First-principles data

FeHPO3 (space group Pnma) by r2SCAN+U => volume 10 Å³/atom
CoFeO2(OH)2 (space group P-1) by DFT-r2SCAN => volume 7 Å³/atom
Nb1 S4 Ta1 (space group P-6m2) by r2SCAN+rVV10 => absolute value of the spin polarization at EF 59 %
MgCo2Ge (space group Fm-3m) by DFT-r2SCAN => E_f 0.0 eV atom⁻¹
K3Fe2Br2Cl7 (space group C2/m) by r2SCAN+U+rVV10 => density 2.93 g/cm^3, formation energy with respect to competing phases 20 meV atom⁻¹
Cu1 P3 S1 U2 (space group P4/nmm) by DFT-r2SCAN => volume 18 Å³/atom
Bi1 Lu1 O6 Sr2 (space group P21/c) by DFT-r2SCAN => calculated E_gap 2.5 eV
Bi2 Mn2 Se5 (space group P-3m1) by r2SCAN+rVV10 => calculated smallest direct gap 1.22 eV
Fe2TiO5 (space group Cc), element: Fe by PBEsol+U+V => average linear-response Hubbard U 6.23 eV, linear-response inter-site V averaged over the ligands 1.11 eV, d character of the VBM (PBEsol+U+V) 14 %
Ge1 O3 Zn1 (space group Aem2) by DFT-r2SCAN => E_f -1.7 eV atom⁻¹
Cr1 Fe3 O6 (space group P-1) by r2SCAN+U => magnetic moment per atom 0.2 μB/atom
Fe1 Hf1 Si2 (space group Immm) by DFT-r2SCAN (remark: the magnetic order is undecided) => max. atomic moment 1.81 μ_B, saturation magnetisation μ_0M_s 0.12 T, absolute value of the spin polarization at EF 4 %, FM stabilisation energy against the most favourable competing order -7 meV per magnetic atom